Calculated properties

We ran TASK on V_O with 2 N substituting for 2 adjacent O, near the amorphous Al2O3/amorphous SiO2 interface (0.6 Å deep in a-Al2O3, measured from interface 1) (remark: one site in one model; one charge is only metastable; the glass itself may hold the carrier; a nearby site is lower; a lower state of another sort isn't counted; includes a wider rearrangement of the stack; the same calculation in HSE06 missed its lab check) and found that its transition level above valence band of amorphous Al2O3 (+1/0) is -0.04 eV.